Computed values

At the HSE06 with spin-orbit coupling level, LuI₂Br (space group C2/m, no. 12) shows a HSE06+SOC band gap indirectness (E_dir − Eg) of 0.05 eV.
According to HSE06 with spin-orbit coupling, KBiO2 (space group C2/c) has a HSE06+SOC band gap indirectness (E_dir − Eg) of 0.00 eV.